Computed values

We ran rVV10 on PGaO₂S [P4mm] and found that its ΔHf is -0.9 eV atom⁻¹.
We ran vdW-DF2 on NiCdLa₄O₄ [Cmmm] and found that its ΔHf is -2.6 eV atom⁻¹.
When ZrSi₂O₆ [P3̄1m] is calculated with r2SCAN meta-GGA, the ΔHf is -3.2 eV atom⁻¹.
When Al₂W₂S₅O₃ [P1] is calculated with HSE06 hybrid DFT, the ΔHf is -1.2 eV atom⁻¹.
When Al₃Pd₂Ag₂ [Imm2] is calculated with r2SCAN meta-GGA, the ΔHf is -0.4 eV atom⁻¹.
When In5As2Sb3 [R3m] is calculated with DFT (PBEsol), the ΔHf is -0.1 eV atom⁻¹.
We ran DFT-LDA on Hg₃GeSe₄ [C2] (remark: doubtful: it includes the strain energy of another functional's geometry) and found that its ΔHf is -0.1 eV atom⁻¹.
When AgCd₂Nb [P4/mmm] is calculated with WC, the ΔHf is 0.0 eV atom⁻¹.
When AgCaSCl [R3̄m] is calculated with DFT-LDA, the ΔHf is -1.6 eV atom⁻¹.
We ran DFT (PBEsol) on Al₃CuP₂Se₂ [P4̄m2] and found that its ΔHf is -0.6 eV atom⁻¹.
We ran r2SCAN meta-GGA on Ca3Y2ScPt6 [C2] and found that its ΔHf is -1.1 eV atom⁻¹.
We ran PET-MAD-S 1.6 (machine-learned potential) on Sr₂SH₂ [I4/mmm] and found that its ΔHf is -1.3 eV atom⁻¹.